Q: What does r2SCAN give for In1 Po1 Rb1(001) surface (space group Cmcm) (11.0 Å film)?
A: The EA is 2.76 eV.

Task: estimate the r2SCAN-L result for Al2 Ir1 V1 (space group Fm-3m).
Answer: net magnetic moment μ 0.68 μB/atom

Task: estimate the MVS result for O-site S (site 1 of 2) in B2 Mn3 O6 (space group Pnnm) (1 in 24) (remark: not the ground state).
Answer: net spin magnetic moment per cell 59.99 Bohr magnetons and largest local magnetic moment (spin contribution) 4.609 Bohr magnetons

Task: estimate the PBEsol+D3(BJ)-ATM result for Ba2 P1(001) surface (space group Fd-3m) (16.4 Å film).
Answer: WF 2.29 eV

Task: estimate the WC result for the (101) surface of Sc2BiO2 (space group I4/mmm) (7.0 Å film).
Answer: calculated band gap 0.00 eV

Q: What does HSE12s give for tetragonal CsSrCl3(100) surface (3.9 Å film)?
A: The calculated smallest direct gap is 5.481 eV.

Q: What does rMS-RPBEl give for Nb1 O6 Pb2 Ti1 (space group P4/mmm)?
A: The N(E) within ~0.4 eV of EF is 0.280 states/eV per atom.

Q: What does PET-MAD-S 1.6 (machine-learned potential) give for Ag1 Cu1 La2(010) surface (space group Pmn21) (22.4 Å film)?
A: The surface energy σ is 0.96 J/m².

Q: What does r2SCAN+rVV10 give for PdV2S2Se4 (space group C2/m)?
A: The heat of formation is -0.71 eV per atom.

Task: estimate the PBEsol result for Al1 Ga1 Se4 Sr1(100) surface (space group P4/nbm) (11.5 Å film).
Answer: surface energy σ 0.26 J/m²

Q: What does LDA give for a neutral Zn vacancy (site 2 of 2) in MgHfRh4Zn2 (space group P4/mmm) (32-atom cell, from the pure elements) (remark: doubtful: it includes the strain energy of another functional's geometry)?
A: The formation energy E_f is 3.53 eV.

Task: estimate the PBEsol result for the (10-10) surface of NiAuIn2 (space group P-3m1) (3.6 Å film).
Answer: N(E) within ~0.2 eV of EF 0.556 states/eV per atom

Task: estimate the r2SCAN+SOC result for Al4 Co1 Pt2(0001) surface (space group R-3m) (13.5 Å film) (remark: doubtful: the average over energy may be far from the value at the Fermi level itself, and can even change the other way).
Answer: N(E) within ~0.2 eV of EF 0.154 states/eV per atom

Q: What does SCAN+rVV10 give for Se2 Te1 Y2(100) surface (space group Immm) (8.4 Å film)?
A: The EA is 3.33 eV.

Task: estimate the PET-OMat-S (machine-learned potential) result for S-site P (site 3 of 3) in Cd1 S1 (space group R3m) (1 in 12).
Answer: ΔE_sub 2.01 eV

Q: What does HSE06 give for Au1 Br5 Cu1 I1 Rb2 (space group Fmm2)?
A: The heat of formation is -1.00 eV per atom.